| formula | space group | functional | result |
|---|---|---|---|
| Lu3SeS2 | No. 164 | HISS | density of states within about 0.2 eV of the Fermi level 0.383 states/eV per atom |
| Ge5SSe2Te2 | R3m | LDA | volume 22.7 Å³/atom |
| LaAgSeS | No. 156 | HSEsol | computed band gap 2.72 eV |
| Cs2SeF2Cl4 | No. 139 | PBEsol | mean electronic relative permittivity 3.065; long-wavelength refractive index (mean over directions) 1.751; birefringence (extraordinary less ordinary index) -0.207 |